DFT results

tantalum titanium molybdenum silicide (Ta2TiMoSi4) in Pmm2, under uniaxial strain of -0.5% in the [010] direction by HISS → calculated bandgap energy 0.0 eV
Ti-W-Al compound Ti2WAl in P4/mmm by optPBE-vdW → calculated bandgap energy 0.0 eV